Computed values

At the PBE level, a (10-10)-oriented surface of Pd₆Ge₂Si in No. 189 (5.8 Å thin film) shows a theoretical E_gap of 0.00 eV.